crystal, space group, theory, result
HfTa4Nb, P-3m1, r2SCAN meta-GGA, nearest neighbours (Ta–Ta) 2.88 Å; nearest neighbours (Hf–Nb) 2.89 Å
Li2LaCeSe4, P2/m, r2SCAN+rVV10, electron mass (normal to the bc plane) 0.64 m_e; electron mass (along b) 0.81 m_e; electron mass (along c) 0.84 m_e
C13H16N2O9, P21, r2SCAN meta-GGA, r2SCAN gap without the coupling 3.88 eV
AlVO4, P63mc, r2SCAN + spin-orbit coupling, r2SCAN gap with the coupling 3.76 eV